Simulation summary

Compound	System	Functional	Remark	Result
adsorbate-free GaN(10-10)	ordered monolayer of the carboxylic acid C12H24O3 (R-COOH → RCOO* + H*, R = 11-hydroxyundecyl, H* on a surface anion), grafting density 2.43 molecules/nm², 2 per simulation cell	rev-vdW-DF2	this kind of calculation missed its lab check	monolayer thickness (from the uncoated surface's top atom to the molecules', not counting H) 8.3 Å
F⁻ attack on B(OH)2–OSi(OH)3 with B–O bond rupture in water (molecular model of borosilicate glass)	no extra explicit H2O, [etchant] = 1 M, associative mechanism	ωB97M-V/C-PCM//B3LYP-D4	this method missed its lab check; the change with temperature is unreliable; with so few waters the barrier may be far off	log10 of the Eyring rate per bond in s⁻¹ (80 °C, 1 mol/L of etchant) -0.7
amorphous In-Zn mixed oxide with a molar In-to-Zn ratio of 1:1	O atom (neighbours Zn at 1.90 Å (which has 4 O), Zn at 1.98 Å (4 O), Zn at 2.00 Å (4 O), In at 2.13 Å (5 O)), undefected host, quenched structure no. 7, broadening width 1 eV, energies corrected to reproduce the experimental peak in ZnO	r2SCAN with half a core hole	not checked against measurements; a learned potential made the glass	peak cross-section of the O K-edge absorption (1st of 2 peaks) 1.29 Mb; peak cross-section of the O K-edge absorption (2nd of 2 peaks) 0.56 Mb
reaction [Bi(C3H4N2)(H2O)7]³⁺ + C3H4N2 ⇌ [Bi(C3H4N2)2(H2O)6]³⁺ + H2O in aqueous solution	ligand, in any protonation state: pyrazole	LC-ωPBE-D3(BJ)/SMD//B3LYP-D4 with no outer waters	the same calculation in ωB97M-V/SMD missed its lab check; the method's mean absolute error on like measurements is 10.4 log units	log10 of the binding constant at 25 °C -0.3
amorphous InGaZnO_x (In/Ga/Zn molar ratio 5/1/6)	O atom (bonded to 1 In, 1 Ga and 2 Zn; 3.49 Å from the defect) at an O vacancy (charge 0; the missing O was bonded to 4 Zn; nearest metals Zn at 1.6 Å, Zn at 1.6 Å, Zn at 1.7 Å, Zn at 2.1 Å and Ga at 3.5 Å)	r²SCAN	such values missed their lab check; a learned potential made the glass	quadrupole coupling C_Q of ¹⁷O 2.08 MHz; field-gradient asymmetry η 0.81
MoCl4 adsorbed on Mo(110) already carrying 10.7 CO adsorbates per square nanometre	cell cross-section 1.12 nm^2	RPBE//rev-vdW-DF2	the same calculation in rev-vdW-DF2 missed its lab check on clean surfaces; it may split as it lands; a ligand has nearly left the adsorbed molecule; an adsorbed state may be short-lived; it binds differently on the clean surface	change in adsorption energy from the clean surface (positive if weaker) 4.75 eV
GaF3(01-12) (5-fold-coordinated site)	ligand transfer F* + BCl3 → Cl* + BFCl2, which hands Cl to a top Ga atom (originally bonded to 5 F; already with 1 Cl in place of as many F), 2.01 nm^2 surface supercell	RPBE//r2SCAN+rVV10	not checked against measurements	adsorption energy before reaction (negative if bound) 0.09 eV
Ge	O interstitial defect, minimum-energy geometry along the jump path	GGA-PBEsol	the same calculation in r2SCAN missed its lab check	relaxation volume (charge 0) 13.2 Å³